Computed values

Task: estimate the DFT-HSE06 result for Cr on B's site in BN [F-43m] (charge -2, spin 5/2, about Td symmetry, nucleus: B with 4 N at 1.55 to 1.57 Å, 4.41 Å from the atom with the most spin, mean of 12 alike) (remark: in a test radical the isotropic part was over 25% off the all-electron value).
Answer: ¹¹B isotropic HFCC 0.20 MHz and b(¹¹B) (A∥ = a + 2b) 0.25 MHz